DFT results

[LAK] Ti4BN3 (Pm-3m): calculated VBM–CBM gap = 0.00 eV
[SCAN] Co1 Cu2 In1 (P4/mmm) (remark: doubtful: the run may have ended in a false, metastable or unconverged electronic or spin state): volume per atom = 13.1 Å³ per atom
[PET-MAD-S 1.6 (machine-learned potential)] Ag1 In1 Se4 Zn2 (I4̄2m): lowest ω_opt(Γ) (< 0 if imaginary) = 43.80 cm⁻¹
[GGA-PBEsol] C1 N1 V1 Zr2 (C2): volume per atom = 12.9 Å³ per atom